crystal & space group & system & method & remark & result \\
\hline
indium phosphide & - & $\mathrm{P_{In}}$–$\mathrm{P_{In}}$ pair, lowest-energy configuration for each charge state & hybrid DFT (HSE06) & - & lowest principal value of the defect elastic dipole, q = -2, Fermi energy at the valence-band maximum (expansion positive) -10.9 eV; intermediate principal value of the elastic dipole tensor (positive = expansive) for charge state -2, Fermi level at the VBM -6.3 eV; maximum eigenvalue of the elastic dipole tensor P$_{ij}$ for q = -2 and E$_{F}$ = E$_{VBM}$ (positive = expansive) 3.1 eV \\
initially clean Cu(111) surface with N at a coverage of 18.2 × 10¹⁴ cm⁻² & - & recoil ejection of N from the surface, PKA: outermost N with 4 N–Cu bonds to the surface, E$_{PKA}$ = 6.513 eV, direction: outward normal, cell: 0.66 nm², temperature: 0 K, one trajectory & r2SCAN molecular dynamics & - & maximum attractive force on the departing N atom 4.47 eV/Å; N height change z − z$_{0}$ at the peak restoring force 0.98 Å; angle between the flight direction and the surface normal as the N comes clear 24 deg; lateral kinetic energy of the N atom as it clears the surface 0.13 eV; kinetic energy in the slab upon escape of the nitrogen atom 0.35 eV; largest slab-atom displacement at the moment the ejected N comes clear 0.38 Å \\
alpha-alumina & - & $\mathrm{Va_{Al}}$–$\mathrm{Mg_{Al}}$ pair, lowest-energy configuration for each charge state & DFT (r2SCAN) & the pair may not be bound; the supercell may bias an open shell's anisotropy; not checked against measurements & biaxial strain coefficient of the formation energy ((001) plane, tensile strain positive) in charge state -3, Fermi energy at the valence-band maximum -440 meV/%; strain sensitivity of the defect formation energy under [100] uniaxial tensile stress, signed minimum over orientations (q = -3, Fermi level at VBM) -172 meV/%; max ∂E$_{form}$/∂ε for [100] uniaxial stress, tension positive, maximum taken over orientations, charge state q = -3, ε$_{F}$ = VBM -133 meV/% \\
the reaction AlH(CH3)2* → Al(CH3)2* + H* on Al/Ir-terminated IrAl(110) precovered with 3.9 Al per nm² & - & 1.02 nm² cell & RPBE//rev-vdW-DF2 & no saddle was found on the path & energy at the proposed path's maximum minus that of the non-interacting adsorbed products 0.62 eV; maximum energy along the proposed reaction path, relative to the gas-phase reactant -1.33 eV \\
N$_{2}$ as a molecular interstitial in an amorphous oxide with cation composition Ga:Zn = 1:1 & - & mean across sites adjacent to voids & DFT (r2SCAN) & a learned potential made the glass; not checked against measurements; a lower hop is often missed; one hop doesn't show how mobile it is & lowest single-hop migration barrier of N$_{2}$ in charge state 0 1.49 eV \\
SiCl$_{2}$N(CH$_{3}$)$_{2}$(a) → N(CH$_{3}$)$_{2}$(a) + SiCl$_{2}$(a), Ti$_{5}$Si$_{3}$(0001), Si/Ti termination & - & - & rev-vdW-DF2 & not checked against measurements; the program warned about an electronic state & reaction energy for separately adsorbed reactants and products -0.24 eV \\
hydroxylated wurtzite ZnO(10$\bar{1}$0) with 3.0 on-top OH, 3.0 μ-OH and 3.0 H$_{2}$O per square nanometre & - & O atom (in C2H3O2; bonded to C; accepting 2 H bonds from O) of reacted acetic acid (split into C2H3O2 (on Zn) and H (on O)), surface concentration Γ = 0.75 nm⁻² & PBEsol ΔSCF on r2SCAN+rVV10 geometries & not checked against measurements; other products may be lower & O 1s core-level shift (CLS) from the line of O bound to C in gas-phase AcOH -1.81 eV \\
amorphous In-Ga-O with In:Ga = 1:5 & - & Ga atom (bonded to 4 O; to 5 O without the defect; 2.19 Å from the defect) at an O vacancy with one H 3.0 Å away (charge -1; as H on metal; the missing O was bonded to 3 Ga; the metals nearest to the vacant site are Ga at 1.4 Å, Ga at 1.7 Å, Ga at 2.2 Å, Ga at 3.5 Å and Ga at 3.5 Å) & LAK on r2SCAN geometries & such values missed their lab check; a learned potential made the glass; metals trap two of the electrons, and in HSE06 such forms are almost never as stable as charge +1; includes a lasting rearrangement of the glass & nuclear quadrupole coupling constant C_Q of ⁷¹Ga 16.5 MHz \\
amorphous Ga-Zn-O with Ga:Zn = 1:2 & - & Zn atom (bonded to 3 O; to 4 O without the defect; 2.57 Å from the defect) at an O vacancy (charge +2; the missing O was bonded to 1 Ga and 3 Zn; nearest metals Ga at 2.1 Å, Zn at 2.4 Å, Zn at 2.4 Å, Zn at 2.6 Å and Zn at 3.3 Å) & LAK on r2SCAN geometries & such values missed their lab check; a learned potential made the glass; includes a lasting rearrangement of the glass & C_Q (e²qQ/h) of ⁶⁷Zn 53.6 MHz \\
amorphous oxide with a metal composition of In:Ga:Zn = 3:1:1 & - & O atom (of those within 4 Å) whose 1s level changes most at an O vacancy (charge 0) & HSE06 ΔSCF on r2SCAN geometries & not checked against measurements; a learned potential made the glass; some sites may ionize in a larger cell; some sites aren't minima in HSE06; some sites include a lasting rearrangement of the glass & mean shift in O 1s core-electron binding energy (ΔCEBE) across the 6 sites whose first coordination shell is 3 In, measured from the O average in the defect-free film -0.40 eV; O 1s core-level binding energy shift relative to the O average in the defect-free film, averaged over the 4 sites bonded to 3 In and 1 Ga 0.58 eV; average O 1s binding energy shift of the 3 O atoms coordinated by 1 In, 1 Ga and 2 Zn, with respect to the O average in the defect-free film 0.37 eV \\
titanium monosilicide & Pnma & $\mathrm{W_{Ti}}$ & optB86b-vdW on r2SCAN geometries & not checked against measurements & solution energy of W relative to bulk W and bulk Ti 1.50 eV \\
the third transition state in the aqueous cleavage of the Si-Si bond of SiF3-SiH2F (a cluster model of silicon) by HF2⁻ & - & 3 further explicit waters, etchant at 1 mol/L, associative path; at this point: Si-F forms and H transfer & B3LYP-D4/C-PCM & - & Si-Si bond distance (bond to the leaving group) 2.328 Å; magnitude of the imaginary wavenumber 122 cm⁻¹; Si···F distance for the bond being formed 2.366 Å; ∠(incoming group···central atom–leaving group) 66 deg \\